Computed values

## hydroxylated, reconstructed tetragonal SrTiO$_{3}$(001) with a SrO termination, twofold Sr-bridging OH and lattice OH, after adsorbing 5.0 HCl per nm², in-plane supercell area: 1.21 nm2
r2SCAN+rVV10 results
remark: a rebuilt layer, which a real surface needn't reach; from a provisional projection
mean ICOHP of the intact back bonds to Sr before the modification (lifted surface O bonded to 1 H of the added atoms): -1.12 eV
mean ICOHP of the intact back bonds to Sr after the modification (lifted surface O bonded to 1 H of the added atoms): -1.07 eV